Calculated properties

When GeLuPd (Imm2) (DFT-r2SCAN optimised structure, a0 < c0 < b0) is calculated with r2SCAN+SOC + Boltzmann transport with a constant mean free path (remark: the same calculation in r2SCAN missed its lab check; so anisotropic that a polycrystal's value can lie far from the mean), the ordinary low-field Hall coefficient RH for B ∥ a at 295 K (negative for electrons) is 2.21 ×10⁻¹⁰ m³/C, the ordinary Hall coefficient R0 at 295 K in a weak field parallel to b (negative for electron-like carriers) is 6.28 ×10⁻¹⁰ m³/C, the 295 K low-field ordinary Hall coefficient (B along c, electrons negative, holes positive) is 4.63 ×10⁻¹⁰ m³/C and the direction-averaged ordinary low-field Hall coefficient RH at 295 K (negative for electrons) is 4.38 ×10⁻¹⁰ m³/C.